Formula  Symmetry  Method  Result
cubic Ti3Si  Pm-3m, No. 221  r2SCAN meta-GGA  shortest Ti–Si bond length 2.80 Å; nearest-neighbour spacing d(Ti–Ti) 2.80 Å
KTP-type potassium vanadyl phosphate  -  r2SCAN+U  m_e* along c 2.4 m_e; m_e*[010] 6.7 m_e; electron effective mass along a 19 m_e
triclinic C6H28As4N2O20Zn4  P-1, No. 2  r2SCAN+rVV10  mean atoms-in-molecules (AIM) basin volume for N 8.7 Å³; mean atoms-in-molecules (AIM) basin volume for H 4.0 Å³; mean atoms-in-molecules (AIM) basin volume for Zn 9.1 Å³; mean atoms-in-molecules (AIM) basin volume for C 8.7 Å³; mean atoms-in-molecules (AIM) basin volume for As 7.8 Å³; mean atoms-in-molecules (AIM) basin volume for O 15.5 Å³
orthorhombic Ca3Cu9Ga2  Immm, No. 71  r2SCAN meta-GGA  Drude plasma frequency 4.76 eV; √⟨v_F²⟩ 6.10 ×10⁵ m/s; resistivity–mean free path product (ρλ) 14.2 ×10⁻¹⁶ Ω m²; lowest free-carrier plasma energy 2.70 eV; highest plasma frequency ω_p in any direction 5.55 eV; electrical resistivity times electron mean free path (ρ·λ) for transport along the best axis 10.6 ×10⁻¹⁶ Ω m²
hexagonal AuTaS2  P-6m2, No. 187  r2SCAN meta-GGA  shortest Au–S bond length 2.33 Å; shortest Ta–S bond length 2.46 Å
monoclinic Ba3SrCo4O12  Pm, No. 6  r2SCAN+U  density ρ 5.91 g cm⁻³
CeTe4Br6  C2/m  r2SCAN+rVV10  hole effective mass along the b axis 0.68 m_e; hole effective mass m_h* at 13° from the (100) normal 2.0 m_e; hole band mass in a direction inclined at 13° to [001] 5.2 m_e
monoclinic Sm2RuGe2  C2/m, No. 12  r2SCAN meta-GGA  elastic tensor component C11 141 GPa; elastic tensor component C12 70.4 GPa; elastic tensor component C13 46.8 GPa; elastic tensor component C22 162 GPa; elastic tensor component C23 65.8 GPa; elastic tensor component C33 178 GPa